| Crystal | Space group | Case | Functional | Remark | Result |
|---|---|---|---|---|---|
| NaBa3TaO6 | R-3c | Bi-on-Ta substitution (Bi_Ta), substituted fraction x = 1/4 | HSEsol | - | calculated widest gap near the Fermi level 4.250 eV; calculated gap between filled and empty levels 4.250 eV |
| CaPt3P | Pm | neutral P vacancy, 30-atom cell, from the pure elements | r²SCAN+SOC | doubtful: it includes the strain energy of another functional's geometry | defect formation energy 2.45 eV |
| SnGeSi6 | P3m1 | neutral vacancy on the Si sublattice (V_Si) (site 5 of 6), 32-site supercell, all Δμ = 0 relative to the elemental phases | PET-OMat-S (machine-learned potential) | - | defect formation energy 1.72 eV |
| Sc4Pt3Ag | R-3m | Ti-on-Sc substitution (Ti_Sc) (8-fold site), substituted fraction x = 1/16 | DFT-r2SCAN | - | density of states within about 0.4 eV of the Fermi level 0.652 states/eV per atom |
| β-BaV2P4O14 | - | Cd-on-vanadium substitution (Cd_V), substituted fraction x = 1/4 | DFT-HSE06 | - | calculated gap between filled and empty levels 2.141 eV; net spin moment of the cell 5 μB; largest spin moment on one atom 1.665 μB |
| MgTiO3(100) | P-1 | film 10.0 angstroms in thickness | rigid-ion Morse (force field) | - | surface energy 0.78 J/m2 |
| Sr3Ca4(101) | I4/mmm | film 9.0 angstroms in thickness | DFT-r2SCAN | - | density of states within about 0.2 eV of the Fermi level 1.409 states/eV per atom |
| LaAg9Zn3 | P-1 | - | r²SCAN+SOC | - | density of states within about 0.4 eV of the Fermi level 0.381 states/eV per atom |
| Cu3AsSe4 | P-43m | Sb-on-As substitution (Sb_As), substituted fraction x = 1/8 | EV93 | - | density of states within about 0.4 eV of the Fermi level 0.431 states/eV per atom |
| Sc5Ge2Te2 | Cmce | neutral Te vacancy, 36-atom cell | DFT-PBEsol | - | density of states within about 0.4 eV of the Fermi level 0.889 states/eV per atom |
| USeTe | Pnma | - | DFT-PBEsol | - | volume 24.5 Å³/atom |
| YSc3C2S2 | P3m1 | - | DFT-PBEsol | - | density of states within about 0.4 eV of the Fermi level 0.119 states/eV per atom |
| W2NiB2 | Immm | (010) surface, 6.8 Å film | DFT-PBEsol | - | surface energy 3.48 J/m2 |
| AsSe2 | C2/m | two-dimensional (2D) nanosheet, number of layers: 5 | HSE12s | - | calculated smallest direct gap 1.684 eV |
| orthorhombic perovskite ScAlO3 | - | Hf-on-Al substitution (Hf_Al), substituted fraction x = 1/8 | HISS | - | calculated widest gap near the Fermi level 5.559 eV; calculated gap between filled and empty levels 1.297 eV; net spin moment of the cell 1 μB |
| NiCuAl2(110) | Fm-3m | film 4.1 angstroms in thickness | DFT-r2SCAN | - | surface energy 1.46 J/m2 |